Simulation summary

Q: What does r2SCANh give for Cu1 S16 Tl1 Zn14 in Cm?
A: The magnetic moment is 0.00 μB/atom.

Q: What does r2SCAN+rVV10 give for As3 Bi1 Ca4 Sr12 Te10 in R3m?
A: The magnetic moment is 0.00 μB/atom.

Q: What does DFT (r2SCAN) give for Ba5 Hf1 In3 O18 Ta3 in P2/m?
A: The magnetic moment is 0.00 μB/atom.

Task: estimate the DFT (r2SCAN) result for Ga4 Ta1 Zr1 in Pmma.
Answer: magnetic moment 0.00 μB/atom

Q: What does r2SCANh give for Ba31 K1 N32 Ti7 V1 in P1?
A: The magnetic moment is 0.00 μB/atom.

Q: What does DFT (r2SCAN) give for YHfF7 in P21?
A: The magnetic moment is 0.00 μB/atom.

Q: What does HSE06+D3 give for Po1 S14 Ti6 in R-3?
A: The magnetic moment is 0.00 μB/atom.

Task: estimate the BEEF-vdW result for Nd1 Ni1 Sc1 in Pnma (remark: 4f moments left out).
Answer: magnetic moment 0.00 μB/atom

Task: estimate the r2SCAN+U result for mercury(II) molybdate in Cmcm.
Answer: magnetic moment 0.00 μB/atom

Task: estimate the DFT (LDA) result for Mg24 Si18 Sr5 in Cmmm.
Answer: magnetic moment 0.00 μB/atom

Q: What does DFT (r2SCAN) give for Hf3 N6 Sc2 in C2/m?
A: The magnetic moment is 0.00 μB/atom.

Q: What does DFT (r2SCAN) give for Gd2Pd2O7 in P21 (remark: the magnetic order is undecided)?
A: The magnetic moment is 0.00 μB/atom.

Q: What does DFT (r2SCAN) give for Ge1 Mo2 N1 in P-6m2?
A: The magnetic moment is 0.00 μB/atom.

Task: estimate the r2SCAN+rVV10 result for K2 Mg1 P2 S6 in P2₁/c.
Answer: magnetic moment 0.00 μB/atom

Q: What does r2SCAN+rVV10 give for Rb3AuIn8 in I-4m2?
A: The magnetic moment is 0.00 μB/atom.

Q: What does DFT (r2SCAN) give for Bi1 Ca2 Fe2 K1 La2 O12 Ti1 in P-1 (remark: the magnetic order is undecided)?
A: The magnetic moment is 0.24 μB/atom.

Q: What does DFT (r2SCAN) give for B6 In5 O18 Os1 in P-3 (remark: the magnetic order is undecided)?
A: The magnetic moment is 0.03 μB/atom.

Task: estimate the DFT (r2SCAN) result for Co2ZnAl in Fm-3m.
Answer: magnetic moment 0.00 μB/atom

Q: What does PBE0 give for Al8 Ba8 N1 O39 Sr7 Y9 in Pm?
A: The magnetic moment is 0.00 μB/atom.

Task: estimate the DFT-PBEsol result for As1 Si1 V1 in Pnma.
Answer: magnetic moment 0.00 μB/atom

Task: estimate the DFT (r2SCAN) result for HfWN2 in P63/mmc.
Answer: magnetic moment 0.00 μB/atom

Task: estimate the HSEsol result for Ge1 S5 Te24 Zn30 in C2 (remark: the magnetic order is undecided).
Answer: magnetic moment 0.03 μB/atom

Task: estimate the HSE06+D3 result for Al1 Cr1 Sb2 in Imm2 (remark: the magnetic order is undecided).
Answer: magnetic moment 0.00 μB/atom

Q: What does DFT (r2SCAN) give for Mo1 Na2 O6 Ti1 in P-31c?
A: The magnetic moment is 0.00 μB/atom.